| compound | system | functional | remark | result |
|---|---|---|---|---|
| Ru(NH3)4(H2O)2³⁺ (aq) | octahedral, one unpaired electron | ωB97M-V/SMD//B3LYP-D4 with no outer waters | - | intrinsic atomic orbital (IAO) charge of the Ru atom 1.28 e; IAO fragment charge averaged over the NH3 ligands 0.32 e; average intrinsic atomic orbital (IAO) charge per coordinated water molecule 0.23 e; IAO charge on the most positive H 0.452 e; atomic spin population of ruthenium 0.98 |
| gaseous GeCl3(StBu) | name: (tert-butanethiolato)trichlorogermane | ωB97X-D3(BJ) | - | distance between the central Ge atom and a coordinating Cl atom 2.122 Å; distance between the germanium and sulfur atoms 2.165 Å; smallest Cl–Ge–Cl bond angle 106 °; largest angle subtended at Ge by two Cl atoms 108 °; minimum Cl-Ge-S angle 105 °; largest Cl–Ge–S bond angle 115 ° |
| methylated a-SiO2 (SiOCH model) with 2.8 Si-CH3 and 1.4 OH per nm² | tetrakis(dimethylamido)hafnium adsorbed on a full inhibitor layer of bis(dimethylamino)dimethylsilane (bound by SiMe2(NMe2)2 + H* → SiC4H12N* + C2H7N; 0.7 per nm²), supercell area of 1.45 nm² | ωB97M-V//r²SCAN+rVV10 | not checked against measurements; one patch of a glass that a learned potential made; the slab may have a lower form | molecular ΔE_ads (negative for binding) -0.93 eV |
| gas-phase dissociative electron attachment e⁻ + ZnMe(OPh) → Zn(OPh) + CH3⁻ | - | B2GP-PLYP-D3(BJ)//ωB97X-D3(BJ) | not checked against measurements | thermochemical threshold E_th(0 K) 3.22 eV |